crystal & symmetry & theory & remark & heat of formation [eV per atom] \\
\hline
Al1 F6 Rb1 Sn1 & P1 & hybrid DFT (HSE06) & doubtful: it includes the strain energy of another functional's geometry & -3.08 \\
Ag1 Au2 Zn1 & P4/mmm & DFT (LDA) & - & -0.16 \\
I6 K1 La1 Tl2 & R3 & WC & - & -1.40 \\
K1 Rh1 Se2 & P-3m1 & DFT (PBEsol) & - & -0.74 \\